First-principles data

When a Hf atom (in Cl2HfO; bonded to O and 2 Cl, and to 2 O of the surface) of the adsorbed product of the step O-HfCl3* + O → O-HfOCl2* + Cl (earlier: HfCl4 binds at O-H and loses Cl as HCl) on (101) face of alpha-cristobalite SiO₂ carrying 4.9 hydroxyls per square nanometre as single silanols (adsorption density 0.61 nm⁻²) is calculated with HSE06 ΔSCF on r2SCAN+rVV10 geometries (remark: its lab check passed, but had no case like this; its calibration, in a metal, may not carry over; the product may have lower forms; less sure, as electrons probably drifted into a level that the hole pulls down; less sure for a transition metal in a compound), the binding energy Eb of the hafnium 4f7/2 level with respect to the vacuum level of the surface without adsorbates (calibrated to one measured line) is 23.15 eV. We ran r2SCAN ΔSCF on r2SCAN+rVV10 geometries on a surface Hf atom (bonded to 6 O, and to O of the adsorbate; 1.3 Å below the adsorbate-free surface's top heavy atom) beside intact adsorbed H2O on bare (1̄11) surface of monoclinic HfO₂ (adsorption density 0.76 nm⁻²) (remark: its lab check passed, but had no case like this; its calibration, in a metal, may not carry over; at best metastable, as a reacted form is lower; less sure for a transition metal in a compound) and found that its binding energy Eb of the hafnium 4f7/2 level with respect to the vacuum level of the surface without adsorbates (calibrated to one measured line) is 21.66 eV.